Computed values

| Compound | Symmetry | System | Functional | Remark | Base-10 logarithm of the number of vacancies per host atom needed to bind half of the bromine atoms at 100 °C | Base-10 logarithm of the number of vacancies per host atom needed to bind half of the bromine atoms at 400 °C | Base-10 logarithm of the number of vacancies per host atom needed to bind half of the bromine atoms at 800 °C |
|---|---|---|---|---|---|---|---|
| dititanium nitride (Ti₂N) | P4₂/mnm | Br at a vacancy trap on the N sublattice | r²SCAN | not checked against measurements | -24.5 | -13.3 | -8.1 |